Simulation summary

At the HSE06 hybrid DFT level, Ca on Hf's site next to Sn on Hf's site in monoclinic HfO2 [P21/c] (charge -1, spin 1/2, about C1 symmetry, nucleus: O with 1 Sn at 2.00 Å, 1 Hf at 2.09 Å, 1 O at 2.16 Å and 1 Ca at 2.44 Å, with the most spin) (remark: this charge is never the stable one) shows a ¹⁷O HFC principal value A_ii (lowest in magnitude) of 31.2 MHz, an intermediate-magnitude principal value of the ¹⁷O hyperfine tensor of 32.5 MHz, a principal component of A(¹⁷O) with the largest absolute value of -206 MHz and a core spin-polarisation contribution to A_iso(¹⁷O) of 68.4 MHz. According to transition-state theory on HSE06-D3(BJ)//r2SCAN+rVV10 with a ωB97M-V cluster correction, the etch step (*O)SiF3 + HCl(g) → *OH + SiClF3(g) (HCl breaking the last Si-O back bond; once the site has reacted with 3 HF) on bare α-quartz SiO2(0001), closed by siloxane bridges (1.44 nm² cell) (remark: r2SCAN+rVV10 missed its lab check on barriers) has a log10 of the rate of passage through the TS in s⁻¹ per free site from the gas-phase reactant at 1 Torr and 25 °C of -19.0, a log10 of the rate of passage through the TS in s⁻¹ per free site from the gas-phase reactant at 1 Torr and 250 °C of -9.9, a log10 of the rate of passage through the TS in s⁻¹ per free site from the gas-phase reactant at 1 Torr and 600 °C of -5.0, a log10 of the rate constant in s⁻¹ for passage from the adsorbed state through the TS at 25 °C of -13.5 and a log10 of the rate constant in s⁻¹ for passage from the adsorbed state through the TS at 250 °C of -3.1.